| compound | system | method | remark | result |
|---|---|---|---|---|
| amorphous SiO2 of ordinary density, built by bond switching | one NO molecule, at one cell's bottleneck, centred 2.48 Å from the nearest atom of the undisturbed glass, closest contact O to O 2.63 Å | rev-vdW-DF2 on r²SCAN+rVV10 geometries | not checked against measurements; the glass is a bond-switching model; the search can miss sites where the gas takes an electron or reacts | barrier to permeation (highest point of the easiest path through the glass, relative to the free gas) 0.15 eV; barrier to diffusion (highest point of the easiest path through the glass, relative to the lowest site) 0.47 eV |
| HfAl$_{2}$O$_{5}$ in the amorphous state | one Ar atom, at one cell's bottleneck, in a ring of 4 Al, 1 Hf and 5 O atoms, centred 1.84 Å from the nearest atom of the undisturbed glass, closest contact Ar to O 2.38 Å | r²SCAN+rVV10 | not checked against measurements; a learned potential made the glass | barrier to permeation (highest point of the easiest path through the glass, relative to the free gas) 4.70 eV; zero-point correction to the barrier to permeation 0.04 eV |